An H atom (neighbours Zn at 1.67 Å (which has 3 O), In at 1.84 Å (5 O); nearest O at 2.54 and 2.57 Å) at interstitial H (charge -1; as H on metal; nearest metals Zn at 1.7 Å, In at 1.8 Å, Ga at 3.0 Å, Zn at 3.0 Å and Ga at 3.5 Å) in amorphous InGaZnO4 quenched at 270 K/ps was studied in r²SCAN (remark: such values missed their lab check, which had only other elements; a learned potential made the glass; usually not the lowest form at this charge), where its ²H quadrupole coupling C_Q (eQV_zz/h) equals 0.075 MHz and its quadrupole asymmetry parameter η equals 0.15.